formula; functional; remark; result
Ni5Ga3 on c-BN(110); r²SCAN with HSE06 band edges; this method failed its lab check; "n-type SBH 3.02 eV; p-type SBH 2.76 eV"
Sc on AlP(001); r²SCAN with HSE06 band edges; "this method failed a lab check: a barrier's change between two contacts on one III–V crystal; this method failed a lab check: a barrier's change between two nitrides or other such compounds on Si or Ge"; "n-type SBH 0.30 eV; p-type SBH 1.95 eV"
BaSnF6(10-10) (R-3) contacted by TiAl3(112) (I4/mmm); r²SCAN+rVV10 with HSE06 band edges; this method failed a lab check: a barrier's change between two metals on one substrate; "n-type SBH 1.30 eV; p-type SBH 6.45 eV"
amorphous B0.5Si0.5O0.7N0.7/4H-SiC gate stack; r²SCAN with hybrid band edges; "a learned potential made the glass; this method failed a lab check: barrier for electrons"; electron injection barrier 2.837 eV
NaErS2(10-14) (R-3m) contacted by HfTe3(001) (P21/m); r²SCAN+rVV10 with HSE06 band edges; "this method failed a lab check: a barrier's change between two metals on one substrate; 4f levels left out"; "n-type SBH 2.53 eV; p-type SBH 0.61 eV"
Ba5Ta4O15(0001) (P-3m1) contacted by ZrIr3(111) (Pm-3m); r²SCAN+rVV10 with HSE06 band edges; this method failed a lab check: a barrier's change between two metals on one substrate; "n-type SBH 0.13 eV; p-type SBH 4.22 eV"
BaTiO3(11-20) (R3m) contacted by ZrC(100) (Fm-3m); r²SCAN+rVV10 with HSE06 band edges; this method failed a lab check: a barrier's change between two metals on one substrate; "n-type SBH 0.23 eV; p-type SBH 3.43 eV"
Mg3P2(110) (Ia-3) contacted by WSi2(001) (I4/mmm); r²SCAN+rVV10 with HSE06 band edges; this method failed a lab check: a barrier's change between two metals on one substrate; "n-type SBH 0.78 eV; p-type SBH 1.45 eV"